First-principles data

With r²SCAN+rVV10 and r²SCAN, we obtain for CaLaAsSe in R3m (remark: signs depend on the cell's orientation) a piezoelectric coefficient d<sub>15</sub> of -1.9 pC/N, a piezoelectric coefficient d<sub>22</sub> of 0.8 pC/N, a piezoelectric coefficient d<sub>31</sub> of 0.3 pC/N and a piezoelectric coefficient d<sub>33</sub> of -0.1 pC/N.